Computed values

When an iron substitutional on gallium in InGaZnO<sub>4</sub> (IGZO) (No. 10) (Ga and Zn ordered in rows, charge 0, spin 5/2, about Cs symmetry, nucleus: O with 1 Ga at 1.87 Å, 2 Zn at 1.98 Å and 1 Fe at 2.17 Å, 2.17 Å from the atom with the most spin) is calculated with PBEsol on HSE06 geometries (remark: the sign means little, as η is near 1), the C<sub>Q</sub>(¹⁷O) is -2.46 MHz.
We ran r2SCAN on HSE06 geometries on the nitrogen interstitial in α-alumina (charge +2, spin 1/2, about C1 symmetry, nucleus: O with 1 N at 1.37 Å and 3 Al at 1.97 to 2.15 Å, 1.37 Å from the atom with the most spin) (remark: a lower, rearranged state exists) and found that its C<sub>Q</sub>(¹⁷O) is -12.4 MHz and its spin density integrated over the atom's Voronoi cell is 0.074 electrons.